Simulation summary

r²SCAN gives Pb2Se5 [P21212] (carriers: electrons, level: amset, length: 12, thickness: 3, oxide: 0.7, gates: 2, supply: 0.6, off: -8) a subthreshold swing of the n-type transistor of 70 mV per decade, a drain-induced barrier lowering of the n-type transistor of 59 mV/V, a mobility of electrons along the channel of 34.2 cm²/(V s) and a rate at which polar phonons scatter the channel's electrons of 96.8 per ps.